LiNaSe2 (space group P63/mmc, no. 194) / r²SCAN / conduction-band effective mass 0.37 m₀
MgTe2Zn (space group Cm, no. 8) / SevenNet-0 (machine-learned potential) / ΔEf -0.69 eV per atom